First-principles data

Task: estimate the r2SCAN result for PdAu$_2$Zn (P4/mmm, tetragonal).
Answer: mean Bader charge (Pd) -0.10 e, mean Bader charge (Au) -0.28 e and mean Bader charge (Zn) 0.67 e

Task: estimate the r2SCAN result for Mo12NiAl3 (Pmmm).
Answer: mean Bader charge (Mo) -0.23 e, mean Bader charge (Ni) -0.59 e and mean Bader charge (Al) 1.13 e

Q: What does r2SCAN give for Sr$_2$Au$_3$P (Fmmm, orthorhombic)?
A: The mean Bader charge (Sr) is 1.48 e, the mean Bader charge (Au) is -0.74 e and the mean Bader charge (P) is -0.74 e.

Task: estimate the r2SCAN result for Y6RuIn2 (Pmm2).
Answer: mean Bader charge (Y) 1.28 e, mean Bader charge (Ru) -3.20 e and mean Bader charge (In) -2.25 e

Task: estimate the r2SCAN+rVV10 result for C$_4$H$_5$LiO$_6$ (P2$_1$, monoclinic).
Answer: mean Bader charge (Li) 0.91 e, mean Bader charge (H) 0.42 e, mean Bader charge (C) 1.13 e and mean Bader charge (O) -1.26 e

Q: What does r2SCAN give for CaNb(BO$_3$)$_2$ (R$\bar{3}$, rhombohedral)?
A: The mean Bader charge (Ca) is 1.66 e, the mean Bader charge (Nb) is 2.59 e, the mean Bader charge (B) is 2.42 e and the mean Bader charge (O) is -1.51 e.

Q: What does r2SCAN give for WMoBe4 (P-3m1)?
A: The mean Bader charge (W) is -1.74 e, the mean Bader charge (Mo) is -0.52 e and the mean Bader charge (Be) is 0.56 e.

Q: What does r2SCAN give for thortveitite-type Zn$_2$P$_2$O$_7$?
A: The mean Bader charge (Zn) is 1.47 e, the mean Bader charge (P) is 3.90 e and the mean Bader charge (O) is -1.53 e.

Task: estimate the r2SCAN+U result for Ba$_2$CoPdO$_6$ (C2/m, monoclinic).
Answer: mean Bader charge (Ba) 1.62 e, mean Bader charge (Co) 1.68 e, mean Bader charge (Pd) 1.48 e and mean Bader charge (O) -1.07 e

Task: estimate the r2SCAN+rVV10 result for Y$_6$As$_2$Te$_3$Se (C2/m, monoclinic).
Answer: mean Bader charge (Y) 1.70 e, mean Bader charge (As) -2.07 e, mean Bader charge (Te) -1.46 e and mean Bader charge (Se) -1.69 e

Task: estimate the r2SCAN result for NbNiCuAl (F$\bar{4}$3m, cubic).
Answer: mean Bader charge (Nb) 1.05 e, mean Bader charge (Ni) -1.36 e, mean Bader charge (Cu) -1.03 e and mean Bader charge (Al) 1.34 e

Task: estimate the r2SCAN result for FePd$_6$Sb (P4/mmm, tetragonal).
Answer: mean Bader charge (Fe) 0.86 e, mean Bader charge (Pd) -0.25 e and mean Bader charge (Sb) 0.65 e